First-principles data

Formula & Symmetry & System & Functional & Remark & Result \\
\hline
BaAlSnH(11$\bar{2}$0) slab & P3m1 & 11.4 Å thick film & HSE06 & - & specific surface energy 0.76 J m⁻² \\
cementite-type Cr$_{3}$C(010) slab & - & 13.2 Å thick film & PBEsol & - & specific surface energy 3.77 J m⁻² \\
Sn$_{2}$MnTe$_{4}$(110) slab & C2/m & 11.7 Å thick film & r2SCAN & doubtful: it includes the strain energy of another functional's geometry & specific surface energy 0.27 J m⁻² \\
TiTaNbMo$_{6}$ & Fmm2 & - & optB88-vdW & - & density of states within about 0.4 eV of the Fermi energy 0.725 states/eV per atom \\
TaNbP$_{2}$(010) slab & Pc & 14.1 Å thick film & HSE06 & - & calculated energy gap 0.22 eV \\
NiCu5In2 & P4/mmm & - & LDA & - & density of states within about 0.4 eV of the Fermi energy 0.391 states/eV per atom \\
Rb$_{2}$AuCuTe$_{2}$ & C2/m & - & PBEsol & - & electron effective mass m* 0.29 m0 \\
Cd$_{3}$Zn$_{2}$S$_{3}$Se$_{2}$ & Imm2 & - & r²SCAN+rVV10 & doubtful: it includes the strain energy of another functional's geometry & formation energy -0.83 eV per atom \\